Simulation summary

Crystal  Space group  Case  Method  Remark  Result
PtSeTe  P2$_{1}$/m  (0 1 0) face, 5.9 Å thick layer  PBEsol  -  E$_{surf}$ 0.88 J m-2
TaNb2WC4  R3m  (11-20) surface, 6.3 Å film  PET-OMat-S (machine-learned potential)  -  E$_{surf}$ 2.51 J m-2
SnZnSeTe  Cm  neutral Te monovacancy (V$_{Te}$), relative to the pure elements, supercell of 36 atoms  LDA  doubtful: it includes the strain energy of another functional's geometry  formation energy 1.25 eV
ThNF (thorium nitride fluoride)  R$\bar{3}$m  -  HSE06  -  mean atomic volume 15.6 A^3/atom
Ir2Co3  I4/mmm  Fe substituting for Ir, 1 in 10  PBEsol  -  lattice parameter a 2.616 Å; cell parameter along the c axis 17.33 Å; average distance from the impurity site to the 12 nearest atoms 2.599 Å; per-atom volume change ΔV/V$_{0}$ -1.176 %
Ti$_{4}$Zr$_{2}$CoRh$_{5}$  I4/mmm  -  HSE06  -  calculated bandgap 0.00 eV
Nb$_{4}$Fe$_{2}$NiPtSn$_{4}$  I$\bar{4}$  -  r2SCAN+rVV10  -  CBM effective mass 0.82 m_0
Sr$_{3}$Ca$_{3}$As$_{4}$P$_{2}$  P$\bar{6}$2m  Si-for-P substitution (Si$_{P}$), 1 out of 6  r2SCAN  -  lattice parameter a 7.991 Å; cell parameter along the c axis 6.094 Å; mean dopant–nearest-neighbour distance 2.353 Å; per-atom volume change ΔV/V$_{0}$ 0.714 %
Y$_{2}$Cu$_{3}$GaGe$_{4}$  P$\bar{4}$m2  neutral Y-on-Ge antisite defect (Y$_{Ge}$) (site 2 of 3), relative to the pure elements, supercell of 30 atoms  HSE06  doubtful: it includes the strain energy of another functional's geometry  formation energy 1.62 eV
NaBTiO$_{4}$  I$\bar{4}$  In-for-B substitution (In$_{B}$), 1 out of 5  PBEsol  -  energy of substitution 3.45 eV
Sc$_{2}$BiSbO$_{8}$  Cmmm  (0 1 0) face, 10.4 Å thick layer  r2SCAN  -  mean nearest-neighbour distance 2.024 Å; extent of the slab's atomic coordinates along the surface normal 9.597 Å; separation of the closest pair of atoms 1.944 Å
orthorhombic Pd$_{2}$Sn  -  Li-for-Sn substitution (Li$_{Sn}$), 1 out of 8  PBEsol  -  average DOS within approximately ±0.4 eV of the Fermi level 0.314 states/eV per atom